Q: What does ωB97X-D3(BJ) give for the transition state for conversion of TiBr4 and CH3SH into Ti(CH3S)Br3 and HBr by homogeneous vapor-phase protonolysis (on the singlet potential energy surface)?
A: The length of the Ti-Br bond being cleaved is 2.92 Å, the Ti–Br Mayer BO (bond being broken) is 0.42, the length of the H-S bond being cleaved is 1.81 Å, the H–S Mayer BO (bond being broken) is 0.27, the incipient Ti–S bond distance is 2.34 Å and the forming-bond Ti-S Mayer BO is 0.98.